Computed values

Crystal; Case; Method; Remark; Result
otherwise H-covered Si0.25Ge0.75(001)-2×1, strained to the lattice of Si (−3.0%); reaction Ge2H6(g) → GeH3* + GeH3* (dissociative adsorption) at the two atoms of one dimer (bare Si and bare Si), 2.36 nm² cell; r2SCAN+rVV10; one random arrangement of the alloy; "length of the new Ge-Si bond in the product (shorter of two) 2.37 Å; length of the new Ge-Si bond in the product (longer of two) 2.37 Å"
Si(100)-(2×1), with one H on each dimer atom; reaction Si-H* + Ge(OEt)4 → Si-Ge(OEt)3* + EtOH (ligand exchange on a hydrogen-ended surface), 1.18 nm² cell; r2SCAN+rVV10; -; length of the new Ge-Si bond in the product 2.38 Å